the reaction of VCl4 with Si2Cl6 to form V(SiCl3)Cl3 and SiCl4 in the gas phase was studied in ωB97X-D3(BJ), where its V-Si distance (new bond, first product) equals 2.42 Å, its Mayer bond order (MBO) of the newly formed V–Si bond in the first product equals 0.91, its Hirshfeld atomic charge of vanadium in product 1 equals 0.27 e, its length of the new silicon–chlorine bond in the second reaction product equals 2.02 Å, its Mayer bond order between the newly bonded Si and Cl atoms in the second product equals 1.25 and its Hirshfeld (stockholder) charge on the second product's Si atom equals 0.34 e.